crystal & symmetry & case & method & remark & result \\
\hline
NiCr₃Sb₄ & P-3m1 & - & DFT (LDA) & - & DOS within ~0.2 eV of E_F 0.755 states/eV per atom; electron spin polarization in an energy window around E_F -1.01 %; largest atomic spin magnetic moment 2.734 μB \\
WVO₅ & Amm2 & - & PW91 & - & DOS within ~0.2 eV of E_F 0.339 states/eV per atom; electron spin polarization in an energy window around E_F 73.55 %; largest atomic spin magnetic moment 0.737 μB \\
Ru₄Mo₃Ti & Cmmm & - & DFT (LDA) & - & DOS within ~0.2 eV of E_F 0.597 states/eV per atom \\
VTaC₂ & P4/mmm & - & DFT (PBEsol) & - & DOS within ~0.2 eV of E_F 0.512 states/eV per atom; average v_F 5.144 10⁵ m/s \\
Na3In & I4/mmm & at 2 GPa & DFT (r2SCAN) & - & DOS within ~0.2 eV of E_F 0.479 states/eV per atom; average v_F 6.274 10⁵ m/s \\
Pd & Fm-3m & +2% biaxial strain in the (001) plane, other dimensions held & DFT (LDA) & - & DOS within ~0.2 eV of E_F 2.211 states/eV per atom; average v_F 2.852 10⁵ m/s \\
Mo₂TiHf & P2/m & - & PBE+SOC & - & DOS within ~0.2 eV of E_F 1.084 states/eV per atom \\
B2 ScRu & Pm-3m & - & revTPSS & - & DOS within ~0.2 eV of E_F 0.860 states/eV per atom; average v_F 5.484 10⁵ m/s \\
HfWO4 & P4/mmm & +1% biaxial strain in the (110) plane & RPBE & - & DOS within ~0.2 eV of E_F 0.848 states/eV per atom; elastic strain energy 3.110 meV atom⁻¹; mean in-plane stress σ_∥ (positive = tensile) 5.272 GPa \\
CuNi & P-6m2 & under biaxial strain of -3% in the (0001) plane & DFT (PBE) & doubtful & DOS within ~0.2 eV of E_F 1.151 states/eV per atom \\
AuPdSn2 & P-3m1 & - & DFT (LDA) & - & DOS within ~0.2 eV of E_F 0.398 states/eV per atom; average v_F 8.706 10⁵ m/s \\
Hg₂PCl & R3m & - & PBE+D3 & - & DOS within ~0.2 eV of E_F 0.158 states/eV per atom; average v_F 3.663 10⁵ m/s \\